Calculated properties

Compound & Case & Method & Remark & Result \\
\hline
the aqueous oxidation of the Si-Si bond of SiH(NH2)2-SiH3 (a cluster model of silicon-rich nitride) by H2O2 & 3 further explicit waters, etchant at 1 mol/L, multistep oxidation & LC-ωPBE-D3(BJ)/SMD//B3LYP-D4 & this method missed its lab check & Gibbs free energy of the reactant complex relative to the separated reactants at 25 °C 21.2 kJ mol⁻¹; free energy of the adduct intermediate relative to the isolated reactants at 25 °C -11.7 kJ mol⁻¹; ΔG(25 °C) for separated reactants → TS2 (Si–Si and O–O cleavage with Si–O formation and H transfer) 44.2 kJ mol⁻¹; free energy of the product complex with respect to the isolated reactants at 25 °C -561.1 kJ mol⁻¹ \\
aqueous silicon–hydrogen bond oxidation in the Si(SiH$_3$)$_3$–H cluster model of Si with H$_2$O$_2$ as the oxidizer & oxidation in a single elementary step, 1 molar etchant, 6 more waters included explicitly & r2SCAN-D4/SMD//B3LYP-D4 & this method missed its lab check & Gibbs free energy of the reactant complex relative to the separated reactants at 25 °C 30.5 kJ mol⁻¹; ΔG‡ relative to separated reactants (Si-O and H-O forming, Si-H and O-O breaking, 25 °C) 103.3 kJ mol⁻¹; free energy of the product complex with respect to the isolated reactants at 25 °C -373.5 kJ mol⁻¹ \\
HF$_2$⁻ attack on a Si(OH)$_3$-Ge(SiH$_3$)$_3$ cluster representing SiGe with Si–Ge bond rupture in aqueous medium & with 3 extra explicit water molecules and 1 M etchant, via an associative route & ωB97M-V/SMD//B3LYP-D4 & this method missed its lab check & Gibbs free energy of the reactant complex relative to the separated reactants at 25 °C 9.0 kJ mol⁻¹; first transition-state free energy with respect to infinitely separated reactants (silicon–fluorine bond formation and hydrogen transfer, 25 °C) 47.6 kJ mol⁻¹; ΔG for forming the first intermediate, an adduct, from the separate reactants at 25 °C 23.3 kJ mol⁻¹; ΔG of the second intermediate vs. separated reactants (bond broken, new group bound to the center, 25 °C) -16.1 kJ mol⁻¹; Gibbs free energy of TS3 (H transfer) relative to the separated reactants at 25 °C 12.8 kJ mol⁻¹; free energy of the product complex with respect to the isolated reactants at 25 °C -88.1 kJ mol⁻¹ \\
aqueous cleavage of the Si-O bond of Si(OH)-O at a corner of the cage Si4O6, whose other corners bear H (a cluster model of SiO2) by water (helped by H3PO4) & with 3 extra explicit water molecules and 1 M etchant, via an associative route & r2SCAN-D4/SMD//B3LYP-D4 & this method missed its lab check & Gibbs free energy of the reactant complex relative to the separated reactants at 25 °C 13.9 kJ mol⁻¹; Gibbs free energy change at 25 °C from the separated reactants to transition state 1 (Si-O bond-forming step) 45.4 kJ mol⁻¹; free energy of the adduct intermediate relative to the isolated reactants at 25 °C 39.8 kJ mol⁻¹; ΔG(TS2, Si–O cleavage + 2 H transfers) vs. separated reactants at 25 °C 53.0 kJ mol⁻¹; free energy of the product complex with respect to the isolated reactants at 25 °C -46.6 kJ mol⁻¹ \\
the aqueous cleavage of the Ge-Si bond of GeH2F-SiH3 (a cluster model of SiGe) by HF2⁻ & 3 further explicit waters, etchant at 1 mol/L, associative path & DLPNO-CCSD(T)/CBS//B3LYP-D4 plus ωB97M-V/SMD solvation & this method missed its lab check & Gibbs free energy of the reactant complex relative to the separated reactants at 25 °C 18.6 kJ mol⁻¹; ΔG for forming the first intermediate, an adduct, from the separate reactants at 25 °C 23.6 kJ mol⁻¹; ΔG of the second intermediate vs. separated reactants (bond broken, new group bound to the center, 25 °C) 162.9 kJ mol⁻¹; free energy of the product complex with respect to the isolated reactants at 25 °C -4.6 kJ mol⁻¹ \\
HF-induced splitting of SiH$_2$(OH)-GeH$_3$ (SiGe model cluster) at its Si–Ge bond with H$_3$O⁺ as co-reactant under aqueous conditions & 3 more waters included explicitly, 1 mol dm⁻³ etchant with its components already associated, proceeds associatively & PBE0-D3(BJ)/SMD//B3LYP-D4 & this method missed its lab check & Gibbs free energy of the reactant complex relative to the separated reactants at 25 °C 23.6 kJ mol⁻¹; first transition-state free energy with respect to infinitely separated reactants (silicon–fluorine bond formation and hydrogen transfer, 25 °C) 70.8 kJ mol⁻¹; free energy of the adduct intermediate relative to the isolated reactants at 25 °C 68.8 kJ mol⁻¹; ΔG(TS2, Si–Ge cleavage + 2 H transfers) vs. separated reactants at 25 °C 89.6 kJ mol⁻¹; free energy of the product complex with respect to the isolated reactants at 25 °C -71.1 kJ mol⁻¹ \\
the aqueous cleavage of the Si-N bond of SiF3-NHSiH3 (a cluster model of silicon nitride) by acid hydrolysis with H3O⁺ & 2 further explicit waters, etchant at 1 mol/L, associative path & LC-ωPBE-D3(BJ)/SMD//B3LYP-D4 & this method missed its lab check & Gibbs free energy of the reactant complex relative to the separated reactants at 25 °C 33.8 kJ mol⁻¹; Gibbs free energy change at 25 °C from the separated reactants to transition state 1 (Si-O bond-forming step) 56.6 kJ mol⁻¹; ΔG for forming the first intermediate, an adduct, from the separate reactants at 25 °C 49.9 kJ mol⁻¹; G(TS2) − G(separated reactants) for H transfer at 25 °C 46.9 kJ mol⁻¹; G(INT2, adduct) − G(separated reactants) at 25 °C 2.9 kJ mol⁻¹; free-energy change at 25 °C on going from the isolated reactants to the third transition state (formation of the Si-O bond) 23.1 kJ mol⁻¹ \\
attack of aqueous F⁻, accompanied by NH$_4$⁺, on SiCN (modeled by the Si(CH$_3$)$_2$(NH$_2$)-NHSiH$_3$ cluster) with rupture of the Si–N bond & 3 more waters included explicitly, 1 mol dm⁻³ etchant with its components already associated, proceeds associatively & ωB97M-V/SMD//B3LYP-D4 & this method missed its lab check & Gibbs free energy of the reactant complex relative to the separated reactants at 25 °C 18.8 kJ mol⁻¹; first transition-state free energy with respect to infinitely separated reactants (silicon–fluorine bond formation and hydrogen transfer, 25 °C) 66.5 kJ mol⁻¹; free energy of the adduct intermediate relative to the isolated reactants at 25 °C 36.1 kJ mol⁻¹; free energy of the product complex with respect to the isolated reactants at 25 °C -24.3 kJ mol⁻¹ \\
Si-Si bond scission by HF(aq) in Si(OH)$_3$-Si(GeH$_3$)$_3$ (a molecular model of SiGe) & with 3 extra explicit water molecules and 1 M etchant, via an associative route & ωB97M-V/C-PCM//B3LYP-D4 & this method missed its lab check & Gibbs free energy of the reactant complex relative to the separated reactants at 25 °C 28.0 kJ mol⁻¹; first transition-state free energy with respect to infinitely separated reactants (silicon–fluorine bond formation and hydrogen transfer, 25 °C) 66.4 kJ mol⁻¹; ΔG for forming the first intermediate, an adduct, from the separate reactants at 25 °C 42.5 kJ mol⁻¹; Gibbs free energy of TS2 (Si–Si bond cleavage) relative to the separated reactants at 25 °C 67.5 kJ mol⁻¹; ΔG of the second intermediate vs. separated reactants (bond broken, new group bound to the center, 25 °C) 46.4 kJ mol⁻¹; free energy of the third transition state (3 hydrogen transfers) relative to the isolated reactants at 25 °C 61.5 kJ mol⁻¹ \\
the aqueous oxidation of the Si-Si bond of SiH(OSiH3)2-SiH3 (a cluster model of silicon's native oxide) by H2O2 with F⁻ & 3 further explicit waters, etchant at 1 mol/L, its parts already together, multistep oxidation & LC-ωPBE-D3(BJ)/SMD//B3LYP-D4 & this method missed its lab check & Gibbs free energy of the reactant complex relative to the separated reactants at 25 °C 32.1 kJ mol⁻¹; first transition-state free energy with respect to infinitely separated reactants (silicon–oxygen bond formation and hydrogen transfer, 25 °C) 48.2 kJ mol⁻¹; free energy of the adduct intermediate relative to the isolated reactants at 25 °C 40.9 kJ mol⁻¹; free energy of the second transition state (formation of the Si-O bond with cleavage of the Si-Si and O-O bonds) with respect to the isolated reactants at 25 °C 98.5 kJ mol⁻¹; free energy of the product complex with respect to the isolated reactants at 25 °C -502.6 kJ mol⁻¹ \\
hydrolytic cleavage of the titanium–oxygen bond of the TiO$_2$ model compound TiF$_3$-OTi(OH)$_3$ by H2O in an aqueous medium & microsolvated by 3 additional waters, hydrolysis in pure water & PBE0-D3(BJ)/SMD//B3LYP-D4 & this method missed its lab check; includes the metal's uptake of water; the metal may hold too few waters; forms with a further bridge, which can be much lower, were left out & Gibbs free energy of the reactant complex relative to the separated reactants at 25 °C -28.5 kJ mol⁻¹; Gibbs free energy of activation for Ti–O bond cleavage at 25 °C relative to the separated reactants 17.7 kJ mol⁻¹; free energy of the product complex with respect to the isolated reactants at 25 °C -1.4 kJ mol⁻¹ \\
aqueous cleavage of the Si-O bond of Si(OH)3-OC2H5 (a cluster model of deposited SiO2) by HF with H3O⁺ & 3 more waters included explicitly, 1 mol dm⁻³ etchant with its components already associated, proceeds associatively & LC-ωPBE-D3(BJ)/SMD//B3LYP-D4 & this method missed its lab check & Gibbs free energy of the reactant complex relative to the separated reactants at 25 °C 24.9 kJ mol⁻¹; ΔG$_{TS1}$ vs. isolated reactants (Si–F bond making plus 3 H transfers, T = 25 °C) 64.7 kJ mol⁻¹; free energy of the adduct intermediate relative to the isolated reactants at 25 °C 14.6 kJ mol⁻¹; Gibbs free energy of TS2 (Si–O bond cleavage) relative to the separated reactants at 25 °C 22.5 kJ mol⁻¹; free energy of the product complex with respect to the isolated reactants at 25 °C 0.7 kJ mol⁻¹ \\
aqueous cleavage of the Ga-O bond of Ga(OH)2(H2O)-OZn(OH)(H2O)2 (a cluster model of an oxide of In, Ga, Zn or Sn, such as IGZO or ITO) by H2O2 (keeping its O-O bond) & explicit solvation by 3 further H2O, 1 mol dm⁻³ etchant, mechanism in which the metal first coordinates the new ligand & LC-ωPBE-D3(BJ)/SMD//B3LYP-D4 & this method missed its lab check; includes the metal's uptake of water; the metal may hold too few waters; forms with a further bridge, which can be much lower, were left out & Gibbs free energy of the reactant complex relative to the separated reactants at 25 °C -6.3 kJ mol⁻¹; first transition-state free energy with respect to infinitely separated reactants (gallium–oxygen bond formation and hydrogen transfer, 25 °C) 18.0 kJ mol⁻¹; ΔG of the intermediate vs. separated reactants (bond intact, new ligand other than H2O on the metal, 25 °C) 11.6 kJ mol⁻¹; Gibbs free energy of TS2 (Ga–O bond cleavage) relative to the separated reactants at 25 °C 40.2 kJ mol⁻¹ \\
reaction in which H$_2$O$_2$ in water oxidizes the silicon–germanium bond of the SiGe model cluster SiF$_3$-Ge(SiH$_3$)$_3$ & 3 extra explicit H2O, [etchant] = 1 M, multistep oxidation pathway & ωB97M-V/SMD//B3LYP-D4 & this method missed its lab check & Gibbs free energy of the reactant complex relative to the separated reactants at 25 °C 28.3 kJ mol⁻¹; first transition-state free energy with respect to infinitely separated reactants (silicon–oxygen bond formation and hydrogen transfer, 25 °C) 30.4 kJ mol⁻¹; free energy of the adduct intermediate relative to the isolated reactants at 25 °C 26.5 kJ mol⁻¹; Gibbs free energy of TS2 (Ge–O bond formation, Si–Ge and O–O bond cleavage, H transfer) relative to the separated reactants at 25 °C 56.6 kJ mol⁻¹; free energy of the product complex with respect to the isolated reactants at 25 °C -425.7 kJ mol⁻¹ \\
F⁻(aq) with NH$_4$⁺(aq) cleaving the Si-Si bond of Si(OH)$_2$-Si on an edge of a ten-atom silicon cluster capped with H modelling a (100) surface & 3 more waters included explicitly, 1 mol dm⁻³ etchant with its components already associated, proceeds associatively & r2SCAN-D4/SMD//B3LYP-D4 & this method missed its lab check & Gibbs free energy of the reactant complex relative to the separated reactants at 25 °C 3.1 kJ mol⁻¹; Gibbs free energy change at 25 °C from the separated reactants to transition state 1 (Si-F bond-forming step) 35.2 kJ mol⁻¹; ΔG for forming the first intermediate, an adduct, from the separate reactants at 25 °C 21.9 kJ mol⁻¹; Gibbs free energy of TS2 (Si–Si bond cleavage) relative to the separated reactants at 25 °C 28.4 kJ mol⁻¹; ΔG of the second intermediate vs. separated reactants (bond broken, new group bound to the center, 25 °C) 10.7 kJ mol⁻¹; Gibbs free energy of TS3 (H transfer) relative to the separated reactants at 25 °C 9.2 kJ mol⁻¹ \\
Ti–N bond cleavage in TiF$_3$-NH$_2$ (a cluster model of an oxidized titanium nitride surface) by HCl in aqueous solution & reactants plus 3 explicit H2O, preformed etchant complex conc. 1 M, incoming group attaches to the metal first & ωB97M-V/SMD//B3LYP-D4 & this method missed its lab check; includes the metal's uptake of water; the metal may hold too few waters & Gibbs free energy of the reactant complex relative to the separated reactants at 25 °C -109.8 kJ mol⁻¹; first transition-state free energy with respect to infinitely separated reactants (titanium–chlorine bond formation and hydrogen transfer, 25 °C) -57.5 kJ mol⁻¹; ΔG of the intermediate vs. separated reactants (bond intact, new ligand other than H2O on the metal, 25 °C) -112.2 kJ mol⁻¹; Gibbs free energy of TS2 (Ti–N bond cleavage) relative to the separated reactants at 25 °C -47.7 kJ mol⁻¹; free energy of the product complex with respect to the isolated reactants at 25 °C -132.6 kJ mol⁻¹ \\